Q: What does LDA give for wurtzite Zn0.67Mg0.33O doped with Y (12.5% of cation sites), charge-compensated by cation vacancies (6.25% of cation sites) (no applied stress, one SQS realization with cell contents Zn23Mg16Y6O48) (remark: not checked against measurements)?
A: The longitudinal sound speed along c at open circuit is 6.06 km/s.

Q: What does PBEsol on HSE06 geometries give for the model's 2 In atoms bonded to five O in the bixbyite In2O3 in a stack of In2O3(001) (bixbyite, Ia-3) with an amorphous Al2O3 overlayer (remark: atoms' shifts narrowly missed their lab check; one small model of the interface)?
A: The mean initial-state In 3d binding-energy shift (relative to the mean line inside the bixbyite In2O3) is 0.25 eV, the lowest initial-state In 3d binding-energy shift (relative to the mean line inside the bixbyite In2O3) is 0.22 eV and the highest initial-state In 3d binding-energy shift (relative to the mean line inside the bixbyite In2O3) is 0.27 eV.